Computed values

We ran rigid-ion Morse (force field) on ordered Mg₀.₅Zn₀.₅O (No. 166) and found that its lowest optical phonon frequency at Γ (imaginary shown as negative) is 123.3 1/cm.